DFT results

Q: What does optB88-vdW give for the (100) surface of Co2Al (Cmmm) (8.0 Å film)?
A: The DOS within ~0.2 eV of EF is 1.094 states/eV per atom, the degree of spin polarisation around EF is -54.84 % and the maximum spin magnetic moment on a single atom is 1.698 μB.

Task: estimate the HSE result for a film with its surfaces parallel to the (10-10) planes of Ca2Au6Sb (about 11 Å thick (on the ordered crystal's own axes)).
Answer: DOS within ~0.2 eV of EF 0.280 states/eV per atom

Q: What does GGA-PBEsol give for a film with its surfaces parallel to the (11-20) planes of W2Al (about 13 Å thick ({110} on the underlying cubic axes), with Cu for the outermost Al)?
A: The DOS within ~0.2 eV of EF is 0.719 states/eV per atom.

Q: What does r²SCAN give for the (0001) facet of Nb4W3 (R-3m) (6.5 Å film)?
A: The DOS within ~0.2 eV of EF is 1.446 states/eV per atom.

Q: What does HSE give for the (110) surface of SrSc4Zn5 (P4/mmm) (9.6 Å film)?
A: The DOS within ~0.2 eV of EF is 0.738 states/eV per atom.

Q: What does BLYP give for MgSc2Au2 (P4/mbm)?
A: The DOS within ~0.2 eV of EF is 0.847 states/eV per atom.

Q: What does r²SCAN give for the (010) facet of Sc3As2S (Immm) (10.7 Å film) (remark: doubtful)?
A: The DOS within ~0.2 eV of EF is 0.255 states/eV per atom.

Task: estimate the r²SCAN result for the (100) facet of BaInP (Pnma) (11.4 Å film).
Answer: DOS within ~0.2 eV of EF 0.396 states/eV per atom

Q: What does LDA give for the (110) surface of Sc2SbTe (P4/mmm) (14.5 Å film)?
A: The DOS within ~0.2 eV of EF is 0.553 states/eV per atom.

Q: What does HSE give for ordered Ta0.5Nb0.5Mo (Cmm2)?
A: The DOS within ~0.2 eV of EF is 0.590 states/eV per atom and the ⟨vF⟩ is 6.633 10⁵ m/s.

Q: What does r²SCAN+SOC give for the (10-10) surface of RuRh (P-3m1) (9.3 Å film)?
A: The DOS within ~0.2 eV of EF is 1.338 states/eV per atom.

Task: estimate the r²SCAN result for the (110) facet of Nb2MoZn (P4/mmm) (4.6 Å film).
Answer: DOS within ~0.2 eV of EF 1.365 states/eV per atom